{"formula": "(001)-oriented SrRuO3/P4mm-BaTiO3/SrRuO3 heterostructure with SrO-terminated electrodes under short-circuit boundary conditions", "case": "17 cation planes thick, ending in TiO2, cubic perovskite SrRuO3 strained to fit the film, abrupt single-domain model, with Hf in place of all the outermost cations at its top interface, at the top electrode", "xc": "PBEsol on r²SCAN+rVV10 geometries", "remark": "the same calculation in r2SCAN+rVV10 missed its lab check; a band edge may be pinned at the Fermi level; includes any change in the interface's bonding", "ferroelectric modulation of the electron barrier height (polarisation away from minus towards the electrode) [eV]": 0.58}